Computed values

GaIn2P3 in C222_1 by GGA-PBE -> volumetric mass density 4.442 g/cc, ⟨d_NN⟩ 2.459 Å, unit-cell edge length a 5.819 Å, cell parameter along the b axis 17.38 Å, c lattice constant 5.800 Å, ⟨d_NN⟩ (P site, 4-fold coordination) 2.516 Å
Ru3Rh in Pmm2 by GGA-PBEsol -> volumetric mass density 12.62 g/cc, ⟨d_NN⟩ 2.634 Å, unit-cell edge length a 2.689 Å, cell parameter along the b axis 4.259 Å, c lattice constant 4.665 Å, ⟨d_NN⟩ (Rh site, 12-fold coordination) 2.664 Å
Ge2SbInTe5 in P3m1 by rVV10 -> volumetric mass density 6.060 g/cc, ⟨d_NN⟩ 3.010 Å, unit-cell edge length a 4.344 Å, c lattice constant 17.10 Å, ⟨d_NN⟩ (In site, 6-fold coordination) 3.072 Å; vs experiment: Ge2SbInTe5 (trigonal, P-3m1): density 6.4356 g/cm³ (X-ray density from lattice parameters)
Mg2SnCdS4 in P4/mmm by GGA-PBEsol -> volumetric mass density 4.275 g/cc, ⟨d_NN⟩ 2.639 Å, unit-cell edge length a 3.838 Å, c lattice constant 10.76 Å, ⟨d_NN⟩ (S site, 6-fold coordination) 2.706 Å
ZnCdO2 in P-4m2 by GGA-PBE -> volumetric mass density 5.981 g/cc, ⟨d_NN⟩ 2.069 Å, unit-cell edge length a 3.424 Å, c lattice constant 4.968 Å, ⟨d_NN⟩ (Cd site, 4-fold coordination) 2.221 Å
AlSnLuC2 in P-4m2 by GGA-PBE -> volumetric mass density 6.481 g/cc, ⟨d_NN⟩ 2.352 Å, unit-cell edge length a 3.933 Å, c lattice constant 5.709 Å, ⟨d_NN⟩ (Sn site, 4-fold coordination) 2.294 Å
Sn2CGe in P3m1 by GGA-PBE -> volumetric mass density 5.917 g/cc, ⟨d_NN⟩ 2.345 Å, unit-cell edge length a 3.945 Å, c lattice constant 6.706 Å, average distance from the Sn site to its first coordination shell 2.325 Å
Hg5S4Se in I-4m2 by GGA-PBEsol -> volumetric mass density 7.670 g/cc, ⟨d_NN⟩ 2.563 Å, unit-cell edge length a 4.206 Å, c lattice constant 29.62 Å, ⟨d_NN⟩ (Hg site, 4-fold coordination) 2.573 Å